Calculated properties

α-quartz SiO2(0001) slab with 2.8 HF adsorbed per nm² of its initially bare, Si–O–Si-bridged face, surface area of 1.44 nm² per cell / r2SCAN+rVV10 (remark: a rebuilt layer, which a real surface needn't reach) / mean Bader charge (added H bonded to 1 O): 0.64 e / mean H-O bond length (added H bonded to 1 O): 0.970 Å
initially bare InP(110), after adsorbing 2.7 Cl per nm², 1.47 nm² cell / r2SCAN+rVV10 (remark: a rebuilt layer, which a real surface needn't reach) / mean Bader charge (added Cl bonded to 1 In): -0.63 e / mean Cl-In bond length (added Cl bonded to 1 In): 2.369 Å
Cl adsorbed on clean TiN(100), coverage 1.4 nm⁻², surface area of 0.71 nm² per cell / r2SCAN+rVV10 / mean Bader charge (added Cl bonded to 1 Ti): -0.70 e / mean Cl-Ti bond length (added Cl bonded to 1 Ti): 2.335 Å
OH/4H-SiC(0001) (one adsorbate on each top Si) after OH → F substitution at 12.2 nm⁻², surface area of 0.98 nm² per cell / r2SCAN+rVV10 (remark: a rebuilt layer, which a real surface needn't reach; on the hexagonally stacked one of this polytype's two terraces; the starting surface has a lower form) / mean Bader charge (added F bonded to 1 Si): -0.86 e / mean F-Si bond length (added F bonded to 1 Si): 1.581 Å
single-layer MoS2 with 8.6 adsorbed O atoms per nm², surface area of 1.40 nm² per cell / r2SCAN+rVV10 (remark: a rebuilt layer, which a real surface needn't reach) / mean Bader charge (added O bonded to 1 S): -1.31 e / mean O-S bond length (added O bonded to 1 S): 1.434 Å
O-adsorbed Rh(100) (θ = 20.9 O/nm², initially adsorbate-free surface), surface area of 1.15 nm² per cell / r2SCAN+rVV10 (remark: a rebuilt layer, which a real surface needn't reach; its electronic state is in doubt; r2SCAN+rVV10's magnetism here may be an artefact; this coverage is unstable against its neighbours, or a lower structure was missed) / mean Bader charge (added O bonded to 3 Rh): -0.78 e / mean O-Rh bond length (added O bonded to 3 Rh): 1.967 Å
a rearranged form of fluorinated rutile TiO2(110), with terminal F and bridging F, after replacing 1.7 O per nm² by 2 F each, 1.15 nm² cell / r2SCAN+rVV10 (remark: a rebuilt layer, which a real surface needn't reach; sensitive to the slab's thickness) / mean Bader charge (added F bonded to 2 Ti): -0.70 e / mean F-Ti bond length (added F bonded to 2 Ti): 2.005 Å
reconstructed bare β-Si3N4(0001) after substitution of F for N (2.7 N sites per nm², 3 F per site), surface area of 1.50 nm² per cell / r2SCAN+rVV10 (remark: a rebuilt layer, which a real surface needn't reach; this coverage is unstable against its neighbours, or a lower structure was missed) / mean Bader charge (added F bonded to 1 Si): -0.86 e / mean F-Si bond length (added F bonded to 1 Si): 1.573 Å
S-adsorbed Cu(111) (θ = 18.2 S/nm², initially adsorbate-free surface), surface area of 0.66 nm² per cell / r2SCAN+rVV10 (remark: a rebuilt layer, which a real surface needn't reach) / mean Bader charge (added S bonded to 5 Cu, with at least one of those over 0.6 Å above it): -0.75 e / mean S-Cu bond length (added S bonded to 5 Cu, with at least one of those over 0.6 Å above it): 2.319 Å
AlN(10-10), with one OH on each top Al and one H on each top N, after replacing 6.5 OH per nm² by Cl, surface area of 0.93 nm² per cell / r2SCAN+rVV10 (remark: the starting surface has a lower form) / mean Bader charge (added Cl bonded to 1 Al): -0.82 e / mean Cl-Al bond length (added Cl bonded to 1 Al): 2.115 Å
(010) face of orthorhombic NiSi (Pnma, b shortest), initially bare, with hydrogen adsorbed at an areal density of 28.3 atoms nm⁻², surface area of 1.13 nm² per cell / r2SCAN+rVV10 (remark: a rebuilt layer, which a real surface needn't reach; the starting surface has a lower form) / mean Bader charge (added H bonded to 2 Ni): -0.28 e / mean H-Ni bond length (added H bonded to 2 Ni): 1.632 Å
a rearranged form of bare monoclinic HfO2(001), after adsorbing 0.9 HCl per nm², 1.05 nm² cell / r2SCAN+rVV10 / mean Bader charge (added Cl bonded to 2 Hf): -0.72 e / mean Cl-Hf bond length (added Cl bonded to 2 Hf): 2.647 Å